Calculated properties

[r²SCAN+U] Sr₃LaTi₄O₁₂ (space group Amm2, no. 38): volume dependence of the magnetic moment, ∂ln m/∂ln V = 0.66, hydrostatic bulk modulus = 188 GPa
[r²SCAN] Pd₂Au₅Ga (space group Pbam, no. 55): plasma frequency = 5.07 eV, √⟨v_F²⟩ = 7.96 ×10⁵ m/s, ρ_0λ product = 16.6 ×10⁻¹⁶ Ω m², lowest free-carrier plasma energy = 4.52 eV, ω_p,max = 5.79 eV, figure of merit ρλ along the optimal transport axis = 13.1 ×10⁻¹⁶ Ω m²